Simulation summary

amorphous Ga-Zn oxide (Ga:Zn = 1:1), O atom (bonded to 2 Ga and 1 Zn at 1.83 to 2.01 Å), defect-free, quenched sample 6 | DFT (r2SCAN) (remark: such values missed their lab check; a learned potential made the glass; the sign means little, as η is near 1) | C_Q (e²qQ/h) of ¹⁷O: 4.73 MHz | quadrupolar asymmetry parameter ηQ: 0.95
amorphous In-Ga-Zn oxide (In:Ga:Zn = 10:1:1), O atom (bonded to 4 In; 3.25 Å from the defect) at an O vacancy with one H 3.1 Å away (charge -1; as H on metal; the missing O was bonded to 4 In; the metals nearest to the vacant site are In at 1.7 Å, In at 1.9 Å, In at 2.2 Å, In at 3.1 Å and In at 3.7 Å) | LAK on r²SCAN geometries (remark: such values missed their lab check; a learned potential made the glass; it may ionize in a larger cell; metals trap two of the electrons, and in HSE06 such forms are almost never as stable as charge +1) | C_Q (e²qQ/h) of ¹⁷O: -1.75 MHz
amorphous oxide of In and Ga in the atomic ratio 1:5, O atom (neighbours Ga at 1.80 Å (which has 4 O), Ga at 1.92 Å (5 O), In at 2.10 Å (5 O); 2.4 Å from the defect) at an O vacancy holding one H (charge -1; as H on metal; the missing O was bonded to 1 In and 2 Ga; nearest metals Ga at 1.6 Å, In at 1.7 Å, Ga at 2.2 Å, Ga at 3.3 Å and In at 3.4 Å) | HSE06 on r²SCAN geometries (remark: such values missed their lab check; a learned potential made the glass; metals trap two of the electrons, and in HSE06 such forms are almost never as stable as charge +1; includes a lasting rearrangement of the glass) | C_Q (e²qQ/h) of ¹⁷O: 5.33 MHz | quadrupolar asymmetry parameter ηQ: 0.84
amorphous InGaZnO_x (In/Ga/Zn molar ratio 3/2/1), O atom (bonded to 3 In and 1 Ga at 1.98 to 2.31 Å), no defects, quench #5 | HSE06 on r²SCAN geometries (remark: such values missed their lab check; a learned potential made the glass) | C_Q (e²qQ/h) of ¹⁷O: 1.94 MHz